With DFT-LDA, we obtain for V4O3F5 (space group #44) a calculated E_LUMO − E_HOMO of 0.079 eV.
With r2SCAN meta-GGA, we obtain for a (100) slab of ordered SnS0.2Se0.8 (space group #139) (8.4 Å film) an EA of 3.8 eV.
With r2SCAN meta-GGA, we obtain for an arsenic dopant on an iron site (As_{Fe}) in rhombohedral BiFeO3 (1 in 8) a substitution energy E_sub of 2.6 eV.
With HSE06 hybrid DFT, we obtain for a neutral interstitial hydrogen atom (H_{i}) in CsCdVCl6 (space group #149) (27-atom cell) (remark: doubtful) a calculated largest Eg near the Fermi energy of 2.161 eV.
With BEEF-vdW, we obtain for a neutral strontium vacancy (V_{Sr}) (3-fold site) in Sr5BiAs2 (space group #140) (32-atom cell, from the pure elements) (remark: doubtful: it includes the strain energy of another functional's geometry) an E_f of 1.5 eV.
With PET-OMAD-S (machine-learned potential), we obtain for a neutral hafnium vacancy (V_{Hf}) in Ti2HfNb2C5 (space group #160) (40-atom cell, from the pure elements) (remark: doubtful: the cell's symmetry or starting geometry may have kept it from a lower structure) an E_f of 7.8 eV.
Calculations on a neutral interstitial lithium atom (Li_{i}) in filled skutterudite ThFe4P12 (34-atom cell, from the pure elements) with SevenNet-l3i5 (machine-learned potential) yield an E_f of 0.7 eV.
With DD-PBE0, we obtain for a sulfur dopant on a chlorine site (S_{Cl}) in K3YCl6 (space group #148) (1 in 24) (remark: doubtful) a calculated largest Eg near the Fermi energy of 4.569 eV.